Simulation summary

tetragonal tin monoxide, N substituting for O complexed with a missing O atom, charge +1, atom: O with 4 Sn at 2.15 to 2.42 Å, 2.4 Å from the defect
functional: r2SCAN
Bader charge of O (ground state): -1.31 e
change in the Bader charge of O (from the perfect crystal): 0.01 e

a-In-Ga-O (cation ratio In:Ga = 1:2), In atom (bonded to 6 O; 3.87 Å from the defect) at an O vacancy (charge 0; the missing O was bonded to 1 In and 3 Ga; nearest metals Ga at 1.6 Å, Ga at 1.7 Å, Ga at 2.3 Å, In at 2.7 Å and Ga at 3.2 Å)
functional: HSE06 on r²SCAN geometries
remark: such values missed their lab check, which had only other elements; a learned potential made the glass; the sign means little, as η is near 1
quadrupole coupling C_Q of ¹¹⁵In: -111 MHz